{"formula": "Ga2Fe2Sr4O11", "sg": "Cmmm", "xc": "r2SCAN+U", "maximum local magnetic moment [Bohr magnetons]": 3.14, "saturation magnetisation μ_0M_s [T]": 0.00, "energetic preference for ferromagnetism over the lowest-lying alternative ordering [meV per magnetic atom]": -175.9}
{"formula": "manganese trifluoride", "sg": "R-3", "lab value": "MnF3 (monoclinic, C2/c): ordered moment = 4 μB (for Mn, neutron diffraction)", "xc": "r2SCAN+U", "maximum local magnetic moment [Bohr magnetons]": 3.94, "saturation magnetisation μ_0M_s [T]": 0.87, "energetic preference for ferromagnetism over the lowest-lying alternative ordering [meV per magnetic atom]": 66}
{"formula": "Sn2Ga2BaCs", "sg": "P63/mmc", "xc": "DFT (r2SCAN)", "G [GPa]": 21, "Young modulus [GPa]": 51}
{"formula": "AlGaLa", "sg": "P-6m2", "xc": "DFT (r2SCAN)", "average volume per atom [Å^3/atom]": 25}
{"formula": "InLi2RbBr4", "sg": "Amm2", "xc": "hybrid DFT (HSE06)", "calculated band gap [eV]": 4.2}
{"formula": "Rh4TlAs3", "sg": "Imm2", "xc": "DFT (r2SCAN)", "net magnetic moment μ [μ_B/atom]": 0.0}
{"formula": "Cd2Mg2YLu3", "sg": "P-4m2", "xc": "DFT (r2SCAN)", "formation energy from the elements [eV per atom]": -0.2}
{"formula": "MoCsF6", "sg": "C2/m", "xc": "DFT (PBE)", "calculated minimum vertical gap between the valence and conduction bands [eV]": 0.16}
{"formula": "CsAs", "sg": "P21/c", "xc": "hybrid DFT (HSE06)", "calculated minimum vertical gap between the valence and conduction bands [eV]": 1.24}
{"formula": "tellurium dioxide", "sg": "P-421m", "lab value": "TeO2 (amorphous): Young's modulus = 50.7 GPa (298 K, ultrasonic); TeO2 (tetragonal, P41212): shear modulus = 20.15 GPa (298 K, Hill average from single-crystal constants, ultrasonic pulse)", "xc": "r2SCAN+rVV10", "G [GPa]": 25, "Young modulus [GPa]": 62}
{"formula": "Hg5TlBr11", "sg": "C2/m", "xc": "r2SCAN+rVV10", "net magnetic moment μ [μ_B/atom]": 0.0}
{"formula": "TlMoO4", "sg": "P-3m1", "case": "no spin", "xc": "DFT (r2SCAN)", "formation energy from the elements [eV per atom]": -1.7}
{"formula": "Ca2BN5", "sg": "Pmmm", "xc": "DFT (r2SCAN)", "density [g cm⁻³]": 2.31, "decomposition energy (negative if stable) [meV atom⁻¹]": 58, "atomization energy per atom [eV per atom]": 5.12}
{"formula": "FeNa5S4", "sg": "P21/m", "xc": "r2SCAN+rVV10", "average volume per atom [Å^3/atom]": 22}
{"formula": "Cd4Na2S5", "sg": "P3m1", "xc": "r2SCANh", "calculated band gap [eV]": 2.1}
{"formula": "Tl3FeCl5", "sg": "I4/mcm", "xc": "DFT (PBE)", "net magnetic moment μ [μ_B/atom]": 0.0}
{"formula": "BaSiB2O6", "sg": "P21", "xc": "DFT (r2SCAN)", "formation energy from the elements [eV per atom]": -2.9}
{"formula": "TaIr5BeP", "sg": "P4/mmm", "xc": "DFT (r2SCAN)", "bulk modulus [GPa]": 325}
{"formula": "ZrMnFe", "sg": "Imma", "xc": "DFT (r2SCAN)", "average volume per atom [Å^3/atom]": 15}
{"formula": "MnLi2Cl4", "sg": "R3m", "xc": "r2SCAN+U+rVV10", "average volume per atom [Å^3/atom]": 20}
{"formula": "CaRh6ZnAs3", "sg": "P-6m2", "xc": "a learned potential, which relaxed it where DFT didn't", "MLIP-relaxed volume [Å^3/atom]": 15.24, "formation energy E_f from a purely MLIP-based relaxation [eV per atom]": -0.603, "energy above hull (E_hull) from relaxation with only a machine learning interatomic potential [meV atom⁻¹]": 80}
{"formula": "BeNa2As2", "sg": "P-421m", "xc": "HSEsol", "calculated minimum vertical gap between the valence and conduction bands [eV]": 1.35, "density [g cm⁻³]": 3.64, "decomposition energy (negative if stable) [meV atom⁻¹]": 77}
{"formula": "Ba2BiPaO6", "sg": "R-3", "xc": "hybrid DFT (HSE06)", "calculated minimum vertical gap between the valence and conduction bands [eV]": 4.13}
{"formula": "CsAg2I2Cl", "sg": "P4/mmm", "xc": "DD-r2SCANH with spin-orbit coupling", "difference between the lowest direct and fundamental band gaps (E_dir − Eg) in DD-r2SCANH [eV]": 0.64}